hexagonal Al1 Ge1 Sr1 (space group P-6m2), Al–Ge antisite pair, charge: 0; r²SCAN; site-exchange energy for two neighboring atoms: 0.69 eV
monoclinic tellurium dioxide (TeO2) (space group C2/c), O–Te antisite pair, charge: 0; r²SCAN+rVV10; site-exchange energy for two neighboring atoms: 5.75 eV
tetragonal N1 Ta1 Zr1 (space group P4/nmm), Ta–Zr antisite pair, charge: 0; r²SCAN; site-exchange energy for two neighboring atoms: 2.22 eV
cubic Ga16 Ru7 Zr6 (space group Fm-3m), Ga–Zr antisite pair, charge: 0; r²SCAN (remark: ends as another defect, in which an exchanged atom lies far from the site that it was given); site-exchange energy for two neighboring atoms: -1.34 eV
cubic Hf1 Sb1 (space group P213), Hf–Sb antisite pair, charge: 0; r²SCAN; site-exchange energy for two neighboring atoms: 4.18 eV
orthorhombic Ge1 Si7 Ti4 (space group I212121), Ge–Si antisite pair, charge: 0; r²SCAN; site-exchange energy for two neighboring atoms: -0.01 eV
benitoite-type BaSi4O9, Ba–Si antisite pair, charge: 0; r²SCAN (remark: ends as another defect, in which an exchanged atom lies far from the site that it was given); site-exchange energy for two neighboring atoms: 8.22 eV
Al4C2SeS (space group I-4), C and S on each other's sites, charge: 0; r²SCAN; site-exchange energy for two neighboring atoms: 1.73 eV
orthorhombic B6 Ho2 Ru1 (space group Pbam), B–Ru antisite pair, charge: 0; r²SCAN; site-exchange energy for two neighboring atoms: 4.48 eV
cubic In7 Pt3 (space group Im-3m), In–Pt antisite pair, charge: 0; r²SCAN; site-exchange energy for two neighboring atoms: 2.43 eV
LuNi2 Laves phase (space group Fd-3m), Lu and Ni on each other's sites, charge: 0; r²SCAN; site-exchange energy for two neighboring atoms: 2.57 eV
monoclinic titanium trisulfide (TiS3) (space group P21/m), S–Ti antisite pair, charge: 0; r²SCAN+rVV10 (remark: ends as another defect, in which an exchanged atom lies far from the site that it was given); site-exchange energy for two neighboring atoms: 4.62 eV
orthorhombic Ca1 Ga2 Pt1 (space group Cmcm), Ga–Pt antisite pair, charge: 0; r²SCAN; site-exchange energy for two neighboring atoms: 1.14 eV
2H-molybdenum disulphide, Mo–S antisite pair, charge: 0; r²SCAN+rVV10 (remark: ends as another defect, in which an exchanged atom lies far from the site that it was given); site-exchange energy for two neighboring atoms: 8.53 eV
orthorhombic zinc germanium nitride (space group Pna21), Ge–Zn antisite pair, charge: 0; r²SCAN; site-exchange energy for two neighboring atoms: 1.96 eV
Ni2Zn3Si (space group Fd-3m), Si and Zn on each other's sites, charge: 0; r²SCAN; site-exchange energy for two neighboring atoms: 1.09 eV
MgFe2(PO4)2 (space group P1), Fe and Mg on each other's sites, charge: 0; r²SCAN+U; site-exchange energy for two neighboring atoms: -0.13 eV
Zr3O (space group R-3c), O and Zr on each other's sites, charge: 0; r²SCAN (remark: ends as another defect, in which an exchanged atom lies far from the site that it was given); site-exchange energy for two neighboring atoms: 6.76 eV
monoclinic Cd1 O7 P2 Rb2 (space group P21/c), Cd–Rb antisite pair, charge: 0; r²SCAN; site-exchange energy for two neighboring atoms: 1.95 eV
full-Heusler ScNi2Sn, Ni–Sc antisite pair, charge: 0; r²SCAN; site-exchange energy for two neighboring atoms: 2.27 eV
trigonal Cr1 La1 O6 Te1 (space group P-31c), Cr–Te antisite pair, charge: 0; r²SCAN+U; site-exchange energy for two neighboring atoms: 2.49 eV
cubic Al1 Au4 (space group P213), Al–Au antisite pair, charge: 0; r²SCAN; site-exchange energy for two neighboring atoms: 0.71 eV
rhombohedral Cs4 F12 Fe2 K1 Li1 (space group R-3m), Cs–K antisite pair, charge: 0; r²SCAN+U; site-exchange energy for two neighboring atoms: 1.19 eV
tetragonal In8 La2 Rh1 (space group P4/mmm), In–Rh antisite pair, charge: 0; r²SCAN; site-exchange energy for two neighboring atoms: 2.47 eV
cubic Al1 In3 Sb4 (space group P-43m), Al–In antisite pair, charge: 0; r²SCAN+rVV10; site-exchange energy for two neighboring atoms: -0.02 eV
monoclinic barium dititanate (BaTi2O5) (space group C2), Ba–Ti antisite pair, charge: 0; r²SCAN (remark: ends as another defect, in which an exchanged atom lies far from the site that it was given); site-exchange energy for two neighboring atoms: 3.91 eV
orthorhombic Ba2 C2 F3 O6 Y1 (space group Pbcn), Ba–Y antisite pair, charge: 0; r²SCAN; site-exchange energy for two neighboring atoms: 1.56 eV
Ti3Ge (space group I-4), Ge and Ti on each other's sites, charge: 0; r²SCAN; site-exchange energy for two neighboring atoms: 2.16 eV
hexagonal B4 Ga3 Pt9 (space group P-62c), B–Ga antisite pair, charge: 0; r²SCAN; site-exchange energy for two neighboring atoms: 1.55 eV
Mn4Co11Ga5 (space group R-3m), Co and Mn on each other's sites, charge: 0; r²SCAN; site-exchange energy for two neighboring atoms: -0.11 eV
tetragonal Nb5 Ru4 Si4 (space group I4/m), Nb–Ru antisite pair, charge: 0; r²SCAN; site-exchange energy for two neighboring atoms: 0.74 eV
tetragonal Ir5 Sn7 (space group I4mm), Ir–Sn antisite pair, charge: 0; r²SCAN; site-exchange energy for two neighboring atoms: 3.11 eV